Calculated properties

With DFT-PBEsol, we obtain for Ca3Ni7Si2 (R-3m, no. 166) a lattice constant a of 5.118 Å, a lattice constant c of 22.72 Å, a density of 5.676 g/cm³, a mean distance to the nearest neighbour of 2.463 Å and a shortest distance between two atoms of 2.275 Å.

With HSE12, we obtain for an isolated sheet of ThOI2 (R3m, no. 160) (2 layers thick) a calculated band gap of 2.80 eV.